Calculated properties

## MnB (space group I41/amd)
DFT-r2SCAN results
log moment slope with log volume: 1.17
hydrostatic bulk modulus: 245 GPa

## Mg-Ti-Pd compound MgTi$_{2}$Pd$_{9}$ (space group P4/mmm, tetragonal)
DFT-r2SCAN results
interband ε2 (0.5 eV): 34
interband ε2 (0.75 eV): 15
interband ε2 (1 eV): 21
interband ε2 (1.25 eV): 35
interband ε2 (1.5 eV): 46
interband ε2 (2 eV): 42

## Y8CuSe7 (space group Fm-3m)
DFT-r2SCAN results
interband ε2 (0.5 eV): 36
interband ε2 (0.75 eV): 34
interband ε2 (1 eV): 23
interband ε2 (1.25 eV): 13
interband ε2 (1.5 eV): 8.3
interband ε2 (2 eV): 4.3

## rubidium scandium fluoride (RbScF$_{4}$) (space group Cmcm, orthorhombic)
r2SCAN shifted to the HSE06 gap results
refractive index at long wavelengths: 1.43
electronic permittivity: 2.04
refractive index at 589 nm: 1.44
birefringence at long wavelengths: 0.024
birefringence at 589 nm: 0.025
Abbe number: 86

## Mg-Zn-Ga compound Mg$_{12}$Zn$_{6}$Ga (space group R-3, rhombohedral)
DFT-r2SCAN results
plasma frequency: 5.83 eV
rms Fermi velocity: 8.70 ×10⁵ m/s
resistivity times mean free path: 13.4 ×10⁻¹⁶ Ω m²
lowest plasma frequency: 5.73 eV
highest plasma frequency: 6.01 eV
resistivity times mean free path along best axis: 12.5 ×10⁻¹⁶ Ω m²

## Ti-Fe-Co compound Ti$_{4}$Fe$_{3}$Co (space group Pmmm, orthorhombic)
DFT-r2SCAN results
magnetisation: 0.13 T
spin polarisation at Fermi level: 49 %

## Sc4MgGa5 (space group P4/mmm)
DFT-r2SCAN results
interband ε2 (0.5 eV): 49
interband ε2 (0.75 eV): 40
interband ε2 (1 eV): 36
interband ε2 (1.25 eV): 40
interband ε2 (1.5 eV): 35
interband ε2 (2 eV): 25

## Pd2CuBi (space group Fm-3m)
DFT-r2SCAN results
formation energy: -0.12 eV/atom

## Cu-Zn compound Cu$_{5}$Zn$_{4}$ (space group I4/mmm, tetragonal)
DFT-r2SCAN results
wavelength (dip in reflectance): 520 nm
reflectance (dip in reflectance): 51 %

## Zr-Cu-Zn compound Zr$_{2}$CuZn$_{2}$ (space group C2/m, monoclinic)
DFT-r2SCAN results
plasma frequency: 2.78 eV
rms Fermi velocity: 2.66 ×10⁵ m/s
resistivity times mean free path: 18.4 ×10⁻¹⁶ Ω m²
lowest plasma frequency: 2.48 eV
highest plasma frequency: 3.13 eV
resistivity times mean free path along best axis: 14.6 ×10⁻¹⁶ Ω m²

## ReBe22 (space group Fd-3m)
DFT-r2SCAN results
states at the Fermi level per eV per atom of its element (Re 5d): 0.44

## lanthanum nickel carbide (La$_{2}$Ni$_{5}$C$_{3}$) (space group P4/mbm, tetragonal)
DFT-r2SCAN results
field gradient Vzz (La): 7.16 ×10²¹ V/m²
field gradient's asymmetry (La): 0.73
quadrupole coupling size (La): 35.7 MHz
highest NQR line (La): 7.21 MHz